DFT results

Os (P6_3/mmc), neutral V(Os) defect
functional: optB86b-vdW on r²SCAN geometries
remark: not checked against measurements
energy of formation: 3.31 eV

outward hopping of H at the Al termination of RuAl(100), least strongly bound atom of the H adlayer (9.8 nm⁻², 7 per cell), from its lowest-energy site within 2.15 Å below the surface to its lowest-energy adsorption site, other adatoms remaining on the surface
functional: BEEF-vdW on rescaled rev-vdW-DF2 geometries
remark: not checked against measurements
zero-point-exclusive overall barrier height: 0.19 eV

Mo (Im-3m), C migration by the interstitial mechanism, path: the lowest for long-range travel
functional: PBEsol
barrier height for migration: 1.34 eV

interstitial H at the coincidence interface of tetragonal MoSi2(110) with N-terminated TiN(111), one solute atom per 0.71 nm², matched at 4:9 surface cells, rotated by 0.1°, TiN strained by 0.9% and 0.6%
functional: RPBE
remark: not checked against measurements; an idealized interface, with no sites tried inside the TiN
lowest segregation energy relative to an interstitial site in bulk MoSi2 (negative = favored): -1.34 eV

ZnGaInO4 (P2/m), Sn(Ga)-V(Zn) complex, Ga and Zn ordered in rows, charge 0, spin 1/2, about C1 symmetry, nucleus: O with 3 In at 2.20 to 2.22 Å, with the most spin
functional: HSE06
remark: this charge is never the stable one
Np↑ − Np↓ in the atom's PAW sphere: 0.679 electrons

Pd/m-HfO2(-111) (single adatom, clean surface), no reaction with the surface
functional: rev-vdW-DF2
remark: the same calculation in r2SCAN+rVV10 missed its lab check
energy released on adsorbing a free atom from vacuum (positive if exothermic): 2.05 eV

the reaction CN* → C* + N* on Si/Ti-terminated C54-TiSi2(131) (axes a < b < c)
functional: optB88-vdW//rev-vdW-DF2
remark: not checked against measurements; the surface itself rearranges
reaction energy E_rxn, non-interacting separate adsorbates: -0.70 eV

bare Cu(111), reaction HBpin → C6H12BO2* + H* (by C-H scission; HBpin = pinacolborane), 0.88 nm² cell, gas at 10 Pa
functional: transition-state theory on r²SCAN+rVV10
remark: this method missed its lab check on sticking probabilities; with estimated vibrations
log10 of the pre-exponential factor for the reaction from the adsorbed state in s⁻¹ at 250 °C: 13.0
log10(k/s⁻¹) from the adsorbed state at 250 °C: 0.7

amorphous TiN (a-TiN), formed by rapid cooling of the melt
functional: LDA on PBEsol geometries
remark: one sample is partly crystalline; a learned potential made the glass
total DOS per atom at the Fermi energy: 0.45 states/(eV atom)
energy above the Fm-3m crystal: 0.466 eV/atom

4H-SiC (P6_3mc), F(C)-N(C) complex, lowest-energy configuration for each charge state
functional: HSE06
remark: not checked against measurements
P_min (q = 0), lowest principal value of the elastic dipole tensor Pij (P > 0 for expansion): -9.4 eV
second-largest principal component of the elastic dipole tensor for charge state 0 (positive if the defect expands the lattice): 5.8 eV
P1 in the 0 charge state (elastic dipole principal values ordered P1 ≥ P2 ≥ P3, positive for dilatation of the crystal): 26.3 eV

one Ru atom on free-standing monolayer 1H-MoSe2 with two Se vacancies, one in each face and as close as they can be
functional: rev-vdW-DF2 on r²SCAN+rVV10 geometries
remark: not checked against measurements; leaving the opening costs more
out-of-plane migration barrier through the layer from the landing site: 1.17 eV

dissociative attachment process e + InClBr → Cl⁻ + InBr in the gas phase
functional: B2GP-PLYP-D3(BJ)//ωB97X-D3(BJ)
remark: not checked against measurements
thermochemical threshold Eth(0 K): -1.69 eV

the reaction BF2* → BF* + F* on Ir(111)
functional: rev-vdW-DF2
remark: this method missed its lab check
energy barrier for the surface reaction from the adsorbed initial state: 0.96 eV

first transition state in the aqueous cleavage of the B-O bond of B(OH)2-OSi(OH)3 (a cluster model of borosilicate glass) by NH2OH (by its O), 3 further explicit waters, etchant at 1 mol/L, associative path; at this point: B-O forms
functional: B3LYP-D4/C-PCM
length of the B–O bond to the leaving group: 1.396 Å
absolute value of the imaginary frequency: 175 cm^-1
length of the partially formed B-O bond: 2.161 Å
bond angle between the attacking and departing groups: 98 deg

prereaction complex for the ligand exchange CuCl(g) + Si2H6(g) → CuH(g) + SiH3SiH2Cl(g), 2S+1 = 1
functional: ωB97M-V//ωB97X-D3(BJ)
remark: not checked against measurements
enthalpy relative to the separated reactants at 298 K: -101.1 kJ mol⁻¹

sublimation Zn2(C6H14NO)2(Et)2(s) → Zn2(C6H14NO)2(Et)2(g) (C6H14NO has SMILES CC([O-])CCN(C)C), 2 formula units per primitive cell of the P-1 molecular crystal
functional: rev-vdW-DF2
remark: this method missed its lab check on differences between like compounds; probably too high, as the crystal has no thermal expansion or disorder; the volume may be wrong, to judge by measurements
solid-to-vapor entropy change at 1 bar and 298 K: 251 J/(mol K)